Calculated properties

Formula & Space group & Case & Theory & Result \\
\hline
K₂Zr(IO₃)₆ & R3̄, no. 148 & at 300 K & DFT (r2SCAN) & κph ∥ a 1.3 W/m-K; lattice thermal conductivity along [010] 1.3 W/m-K; κ_lat (c axis) 1.2 W/m-K \\
Sr₂TiO₃F₂ & P4/nmm, no. 129 & - & DFT (r2SCAN) & Sr RMS displacement per axis at 298 K 0.088 Å; Ti RMS displacement per axis at 298 K 0.071 Å; O RMS displacement per axis at 298 K 0.099 Å; F RMS displacement per axis at 298 K 0.115 Å \\